Calculated properties

## amorphous InGaZnO4, O atom (neighbours Ga at 1.84 Å (which has 4 O), Ga at 1.85 Å (3 O), Zn at 1.93 Å (4 O); 3.35 Å from the defect) at an O vacancy holding one H (charge 0; as H on metal; the missing O was bonded to 2 Ga and 1 Zn; nearest metals Zn at 1.8 Å, Ga at 1.9 Å, Ga at 1.9 Å, Zn at 3.2 Å and In at 3.3 Å)
DFT (r2SCAN) results
remark: a learned potential made the glass; it may ionize in a larger cell; this form is never the stable one in HSE06
net s spin on the atom (in its PAW sphere): 0.007 electrons
net p spin on the atom (in its PAW sphere): 0.065 electrons